First-principles data

Calculations on the Ru4Pt3 (110) surface in I4/mmm (3.8 Å film) with DFT-PBEsol yield a vacuum work function of 5.4 eV.
With DFT-r2SCAN, we obtain for the (100) surface of BaPt2Al2 in P4/nmm (11.1 Å film) a vacuum work function of 3.3 eV.
With DFT-PBEsol, we obtain for the (100) surface of CeNi2Ge2 in I4/mmm (6.1 Å film) a vacuum work function of 3.9 eV.
Calculations on the Sr3Ga4 (010) surface in Immm (11.8 Å film) with DFT-PBEsol yield a vacuum work function of 3.2 eV.